Q: What does Meep, on r²SCAN give for ordered Ta0.25Nb0.75N [P-6m2, hexagonal]?
A: The wire-grid extinction ratio at 365 nm is 45.3 dB and the wire-grid transmittance at 365 nm is 59 %.

Task: estimate the Meep, on r²SCAN+U result for IrVO4 [I41md] (gap: HSE06, wavelength: 365, period: 100, width: 30, height: 150).
Answer: wire-grid extinction ratio at 365 nm 12.5 dB and wire-grid transmittance at 365 nm 72 %

Task: estimate the Meep, on r²SCAN result for B6MgV2 [P6/mmm, hexagonal].
Answer: wire-grid extinction ratio at 365 nm 23.6 dB and wire-grid transmittance at 365 nm 65 %

Task: estimate the Meep, on r²SCAN with the gap of G0W0@r²SCAN result for AlAs4CuSi2 [I-4, tetragonal] (gap: G0W0, wavelength: 365, period: 100, width: 30, height: 150).
Answer: wire-grid extinction ratio at 365 nm 36.2 dB and wire-grid transmittance at 365 nm 62 %

Task: estimate the Meep, on r²SCAN+rVV10 result for AgCuLi4Sb2 [Pmma, orthorhombic].
Answer: wire-grid extinction ratio at 365 nm 35.7 dB and wire-grid transmittance at 365 nm 63 %

Q: What does Meep, on r²SCAN with the gap of HSE06 give for half-Heusler GeIrTa?
A: The wire-grid extinction ratio at 365 nm is 55.4 dB and the wire-grid transmittance at 365 nm is 46 %.

Q: What does Meep, on r²SCAN+U with the gap of G0W0@r²SCAN give for CdCl2-type NiO2 (gap: G0W0, wavelength: 365, period: 100, width: 30, height: 150)?
A: The wire-grid extinction ratio at 365 nm is 51.8 dB and the wire-grid transmittance at 365 nm is 59 %.

Task: estimate the Meep, on r²SCAN with the gap of HSE06 result for PbSc2Te3Se [Pnma].
Answer: wire-grid extinction ratio at 365 nm 42.7 dB and wire-grid transmittance at 365 nm 62 %

Task: estimate the Meep, on r²SCAN result for Mo2CuAl5 [P-4m2] (gap: HSE06, wavelength: 365, period: 100, width: 30, height: 150).
Answer: wire-grid extinction ratio at 365 nm 50.9 dB and wire-grid transmittance at 365 nm 60 %

Task: estimate the Meep, on r²SCAN+rVV10 with the gap of HSE06 result for As6Cd3MgSb2 [P1, triclinic].
Answer: wire-grid extinction ratio at 365 nm 46.7 dB and wire-grid transmittance at 365 nm 61 %

Task: estimate the Meep, on r²SCAN+U with the gap of G0W0@r²SCAN result for RuWO4 [P21212] (gap: G0W0, wavelength: 365, period: 100, width: 30, height: 150).
Answer: wire-grid extinction ratio at 365 nm 24.5 dB and wire-grid transmittance at 365 nm 66 %

Task: estimate the Meep, on r²SCAN with the gap of HSE06 result for IrRhS2Sb2 [P2_1, monoclinic].
Answer: wire-grid extinction ratio at 365 nm 49.9 dB and wire-grid transmittance at 365 nm 59 %

Task: estimate the Meep, on r²SCAN with the gap of HSE06 result for HfRhBi [F-43m].
Answer: wire-grid extinction ratio at 365 nm 55.8 dB and wire-grid transmittance at 365 nm 57 %

Task: estimate the Meep, on r²SCAN+rVV10 result for ordered InSb0.125As0.875 [F-43m, cubic].
Answer: wire-grid extinction ratio at 365 nm 23.9 dB and wire-grid transmittance at 365 nm 68 %

Q: What does an index that was given by hand give for AgLi2Sb [F-43m, cubic] (gap: HSE06, wavelength: 365, period: 100, width: 30, height: 150) (remark: a lower bound, with an index that was given by hand)?
A: The wire-grid extinction ratio at 365 nm is 67.6 dB.

Task: estimate the Meep, on r²SCAN with the gap of HSE06 result for Bi2TeS2 [Pnma].
Answer: wire-grid extinction ratio at 365 nm 47.7 dB and wire-grid transmittance at 365 nm 60 %

Q: What does Meep, on r²SCAN with the gap of HSE06 give for GePt2Sc2Te [I-42d, tetragonal]?
A: The wire-grid extinction ratio at 365 nm is 39.6 dB and the wire-grid transmittance at 365 nm is 63 %.